Computed values

## gallium nitride, point defect Hg(Ga), charge 0, spin 1/2, about Cs symmetry, nucleus: Ga with 4 N at 1.94 to 1.95 Å, 3.51 Å from the atom with the most spin
HSE06 results
⁶⁹Ga quadrupole coupling constant: 1.73 MHz
asymmetry parameter of the electric-field-gradient (EFG) tensor: 0.78
Voronoi atomic spin population ρ: -0.002 electrons
s-projected spin magnetization within the atom's PAW sphere: -0.001 electrons
site-projected net spin of p character (PAW sphere): -0.001 electrons
N_d↑ − N_d↓ in the atom's PAW sphere: 0.001 electrons